A (10-10)-oriented surface of MoTiN₂ (No. 194) was studied in DFT-r2SCAN, where its WF equals 4.43 eV.
BiSc₂Te (No. 166) was studied in r2SCAN+rVV10, where its mass density equals 6.81 g/cc, its decomposition energy ΔEd (compound minus competing phases) equals 41 meV per atom, its cohesive energy of the solid equals 4.46 eV/atom and its N(EF) equals 0.54 per eV per atom.
Within DFT-HSE06, ZnLa₂O₄ (No. 62) is found to have a computed minimum direct energy gap of 4.40 eV.
Within DFT-HSE06, Al4C2SeS (I-4) is found to have a computed minimum direct energy gap of 2.28 eV, a computed band-gap energy (incl. SOC) of 2.24 eV, a mass density of 3.20 g/cc and a decomposition energy ΔEd (compound minus competing phases) of 8 meV per atom.
Within phonons alone in r2SCAN, at 300 K, RbPd5Sb3 (Cmcm) is found to have a r2SCAN electron mean free path at room temperature of 5.8 nm.
Within DFT-r2SCAN, Cs₂SiAs₂ (No. 72) is found to have a largest eigenvalue of κ_lat (r2SCAN, phonon BTE, T = 300 K) of 2.16 W/(m·K) and a bulk-normalised phonon thermal conductivity κph/κph,bulk at grain size d = 50 nm and T = 300 K (r2SCAN) of 74.8 %.
Within DFT-r2SCAN, RuB₄ (No. 59) is found to have a mean atomic volume of 8.1 Å^3/atom.
Cr4SnS8 (F-43m) was studied in DFT-r2SCAN, where its fraction of the positive contribution to thermal expansion canceled by modes with negative Grüneisen parameters at room temperature (r2SCAN) equals 0.00 % and its orientationally averaged coefficient of linear thermal expansion αL at room temperature from fully quasiharmonic r²SCAN calculations equals 9.1 10⁻⁶/K.
A (0001)-oriented surface of WLa₆O₁₂ (No. 148) was studied in r2SCAN+rVV10, where its valence band maximum below the vacuum level equals 5.55 eV.
Within DFT-PBEsol, Rh₅BaAs₃ (No. 63) is found to have an electron-phonon resistivity at 300 K of 101.9 μΩ-cm.
BaSrO₄ (No. 12) was studied in HSE06, with r2SCAN's spin-orbit correction, where its computed photodiode band gap equals 4.71 eV.
Y2CrO6 (I-42m) was studied in DFT-r2SCAN, where its rigidity modulus equals 26 GPa and its tensile modulus equals 73 GPa.
Within HSE06+D3, ZnGaPS (R3m) is found to have a computed minimum direct energy gap of 2.95 eV, a computed band-gap energy (incl. SOC) of 2.76 eV, a mass density of 4.21 g/cc and a decomposition energy ΔEd (compound minus competing phases) of 29 meV per atom.
Within r2SCAN+rVV10, Li3Pd4Te (Im-3m) is found to have a net magnetization of 0.00 μB per atom.
Within DFT-r2SCAN, a (110)-oriented surface of CdCaSe₂ (No. 129) is found to have an E_surf of 0.35 J m⁻².
Ga₃CoYGe (No. 63) was studied in isotropic Eliashberg theory in r2SCAN, where its superconducting transition temperature from isotropic Eliashberg theory equals 0.0 K.
A (20-21)-oriented surface of MnTiAs₂ (No. 164) was studied in DFT-r2SCAN, where its WF equals 4.23 eV.
Ta4NbB6 (Cmmm) was studied in DFT-r2SCAN, where its net magnetization equals 0.00 μB per atom.
ReAlGe (I4mm) was studied in r2SCAN+rVV10, where its mass density equals 11.20 g/cc, its decomposition energy ΔEd (compound minus competing phases) equals -42 meV per atom and its cohesive energy of the solid equals 5.54 eV/atom.
Within DFT-r2SCAN, a (0001)-oriented surface of PbCaTe₂ (No. 166) is found to have an E_surf of 0.38 J m⁻².
Within perturbation theory (r2SCAN), La₂PbTe₄ (No. 122) is found to have an electronic relative permittivity εel provided to AMSET of 12.5.
La₃NS₃ (No. 62) was studied in DFT-r2SCAN, where its net magnetization equals 0.00 μB per atom.
Within DFT-HSE06, CaCu2SiSeS3 (Cm) is found to have a computed minimum direct energy gap of 2.95 eV.
Within DFT-HSE06, NaAs (P212121) is found to have a formation energy per atom of -0.44 eV/atom. In the lab, it shows a formation enthalpy of -96.2 kJ/mol (single crystal, 298.15 K).